Simulation summary

r²SCAN+D3(BJ) gives RbLi2BiBr3Cl3 (space group P1) (-1% biaxial strain in the (100) plane) a calculated bandgap of 4.00 eV. DFT-r2SCAN gives CuZnAlSe3 (space group Cm) a calculated bandgap of 1.03 eV. TASK predicts that AgAuBr4 (space group C2/c) has a calculated bandgap of 0.54 eV. DFT (LDA) gives CuBC4N4 (space group P-43m) a calculated bandgap of 3.34 eV. PBEsol+D3(BJ) predicts that Mg7Se2Te5 (space group R3m) ([11-20]–[0001] shear strain: +1.8%) has a calculated bandgap of 1.88 eV. DFT-HSE06 gives Li2YO6I (space group R-3) (under 16 GPa) a calculated bandgap of 5.42 eV. DFT-HSE06 predicts that MoTaNbAl9 (space group Fmm2) has a calculated bandgap of 0.00 eV. DFT-r2SCAN gives Si5Sn (space group P3m1) a calculated bandgap of 0.22 eV. DFT-PBEsol predicts that Zr2TaMo3 (space group P2/m) has a calculated bandgap of 0.00 eV. PBE0-1/3 gives CsNa2Sb (space group Fm-3m) a calculated bandgap of 2.33 eV. DFT (LDA) gives MgPb2ZnSe4 (space group P-42m) a calculated bandgap of 0.28 eV. r²SCAN+SOC predicts that Zr2Ni2Sn (space group Cmmm) (+0.75% biaxial strain in the (010) plane) has a calculated bandgap of 0.00 eV. DFT-HSE06 predicts that PbZnSn2Se4 (space group C2/m) has a calculated bandgap of 0.36 eV. DFT-PBEsol gives KNaLi2S2 (space group P4mm) a calculated bandgap of 2.72 eV. r²SCAN+rVV10 predicts that V2Co3 (space group I4/mmm) (at 8 GPa) has a calculated bandgap of 0.00 eV. HSEsol gives HfNb2WN4 (space group Pmm2) a calculated bandgap of 0.00 eV.